Computed values

At the HSE06 level, NiSe [Fm-3m] (remark: doubtful: a missing or small moment may come from starting with too little spin, or none) shows a density of states within about 0.4 eV of the Fermi energy of 0.523 states/eV per atom and a max. Γ phonon freq. (computed cell) of 210.1 cm^-1.
According to PBEsol, Mg2CoZn2Cu [C2/m] has a density of states within about 0.4 eV of the Fermi energy of 0.466 states/eV per atom, a Voigt–Reuss–Hill shear modulus of 54.29 GPa, a VRH Young's modulus of 138.6 GPa, a max. Γ phonon freq. (computed cell) of 318.6 cm^-1, an energy relative to the composition-weighted average of Mg2CoZn3 and Mg2CoCu3 in their R-3m forms of -28.03 meV atom⁻¹ and a polycrystalline Poisson's ratio ν (Hill average) of 0.276.